First-principles data

At the r2SCAN meta-GGA level, NaLiTaNbO6 (space group R3) shows a volume of 12.0 A^3/atom.